Computed values

- ordered Sn<sub>0.5</sub>Si<sub>0.25</sub>Ge<sub>0.25</sub>SSe (P1): BEEF-vdW (remark: doubtful: it includes the strain energy of another functional's geometry) ΔH<sub>f</sub> -0.27 eV per atom
- ordered Ba<sub>0.25</sub>Sr<sub>0.75</sub>Po (Pm-3m): r2SCAN meta-GGA ΔH<sub>f</sub> -1.79 eV per atom
- ordered BaS<sub>0.8</sub>Te<sub>0.2</sub> (Immm): MACE-MPA-0 (machine-learned potential) ΔH<sub>f</sub> -2.00 eV per atom
- Tl3InTe2 (Cm): GGA-PBEsol ΔH<sub>f</sub> -0.20 eV per atom